crystal & method & remark & result \\
\hline
Fe (110)/B-ended Mo2B (001) interface & r²SCAN+rVV10 & - & work of separation 4.90 J/m²; work of adhesion (at most twice the metal's surface energy) 4.90 J/m²; contact angle 43 degrees; spacing 1.46 Å \\
LuS (100) deposited on CaIn2P2 (10-10) & r²SCAN+rVV10 & - & shortest distance across 2.71 Å; interface dipole -1.10 eV \\
amorphous Si0.8Ge0.2O2 on 4H-SiC & r²SCAN with hybrid band edges & a learned potential made the glass; this method failed a lab check: barrier for electrons & electron barrier 2.288 eV \\
InGaP2 (100) [zincblende (110)]/ZnSe (110) heterojunction & r²SCAN+rVV10 & not checked against measurements & valence offset (film less substrate) 0.50 eV; conduction offset (film less substrate) 0.10 eV \\